Simulation summary

## In2Ga6N7Sb (No. 6), carbon-on-nitrogen substitution (site 5 of 7), 1 of 14 replaced
r2SCAN results
density of states within about 0.4 eV of the Fermi level: 0.074 states/eV per atom

## La2CuAl3 (P63/mmc), neutral Cu vacancy, 36-atom cell
PBEsol results
density of states within about 0.4 eV of the Fermi level: 0.579 states/eV per atom

## In5AlAs3Sb3 (No. 38), selenium-on-arsenic substitution (next to 6 In), 1 of 12 replaced
LDA results
density of states within about 0.4 eV of the Fermi level: 0.366 states/eV per atom

## ordered TiMoSe0.5Te3.5 (No. 156)
TM results
density of states within about 0.4 eV of the Fermi level: 0.392 states/eV per atom

## B2 VRu (Pm-3m), Ca substituting for V, 25% Ca
HSE06 results
density of states within about 0.4 eV of the Fermi level: 0.660 states/eV per atom

## SrPd4In (No. 216)
HSE06 results
density of states within about 0.4 eV of the Fermi level: 0.310 states/eV per atom

## AuBi2Sb (No. 166), neutral antimony vacancy, supercell size: 28 atoms
HSE12 results
density of states within about 0.4 eV of the Fermi level: 0.392 states/eV per atom

## CaPtSi (No. 198), tin-on-silicon substitution, 1 of 16 replaced
HSE06 results
density of states within about 0.4 eV of the Fermi level: 0.226 states/eV per atom

## Hf3ZrCN3 (No. 221)
MS2 results
density of states within about 0.4 eV of the Fermi level: 0.280 states/eV per atom

## RuIrPd (No. 156)
PBEsol results
density of states within about 0.4 eV of the Fermi level: 1.051 states/eV per atom

## MgTi4InC2 (No. 187), neutral indium antisite on the magnesium site, supercell size: 32 atoms
r2SCAN results
density of states within about 0.4 eV of the Fermi level: 0.520 states/eV per atom

## Zr4Zn6AlSn5 (Fmmm)
OFR2 results
density of states within about 0.4 eV of the Fermi level: 0.430 states/eV per atom

## WSi5C5N (No. 1), two solute atoms far from each other
r2SCAN-L results
density of states within about 0.4 eV of the Fermi level: 0.438 states/eV per atom

## YSc2Hf3CN5 (No. 8)
PBEsol results
density of states within about 0.4 eV of the Fermi level: 0.183 states/eV per atom
energy of mixing from YSc2Hf3N6 and YSc2Hf3C6 in the C2/m structure: -56.11 meV/atom

## SrZnSn2 (P21/m), Ga substituting for Zn, 12.5% Ga
HSE06 results
density of states within about 0.4 eV of the Fermi level: 0.224 states/eV per atom

## ScFeAl (No. 38), neutral scandium antisite on the aluminum site (next to 2 Al, 4 Fe and 6 Sc), supercell size: 36 atoms
r2SCAN+rVV10 results
density of states within about 0.4 eV of the Fermi level: 0.671 states/eV per atom
spin polarisation near the Fermi level: -27.85 %
net spin moment of the cell: 19.45 μB
largest spin moment on one atom: 2.532 μB